r²SCAN gives NiCa<sub>2</sub>B (space group P-6m2) an E<sub>form</sub> of -0.11 eV per atom.
HSE06 predicts that elpasolite LuLiCs<sub>2</sub>Cl<sub>6</sub> has an E<sub>form</sub> of -2.28 eV per atom.